We ran HSE06 hybrid DFT on the (001) surface of Pd3Ni2 (C2/c) (8.6 Å film) and found that its calculated band gap is 0.00 eV.

We ran GGA-PBEsol on a (112̄0) slab of C4 Si2 Ti1 W1 (P3m1, #156) (4.7 Å film) and found that its work function is 4.42 eV.

When Fe2CoPt (I-4m2) is calculated with HSE06 hybrid DFT, the calculated band gap is 0.00 eV.

When Au1 In2 (I4/mcm, #140) is calculated with GGA-PBEsol, the density of states within about 0.4 eV of the Fermi level is 0.355 states/eV per atom.

When a neutral P-on-Ga antisite (PGa) (site 4 of 6) in As4 Ga6 In1 P3 (R3m, #160) (42-atom cell, from the pure elements) is calculated with GGA-PBEsol (remark: doubtful: it relaxed to a cell whose proportions differ from the given one's by over 8%), the formation energy is 2.42 eV.

When Ag1 I6 Li5 (P31m, #157) is calculated with GGA-PBEsol, the bulk modulus is 18 GPa.

We ran HSE06 hybrid DFT on a P-for-C substitution (PC) (site 3 of 3) in C4 Mo5 N4 Ta3 (Cm, #8) (1 in 8) and found that its density of states within about 0.4 eV of the Fermi level is 0.260 states/eV per atom.

When Ag1 Au1 Cl6 Cs2 (I4/mmm, #139) is calculated with r2SCAN meta-GGA, the lattice constant a is 7.277 Å and the lattice constant c is 11.18 Å. When it is measured, a = 7.38, c = 11.01 Å (tetragonal perovskite superlattice).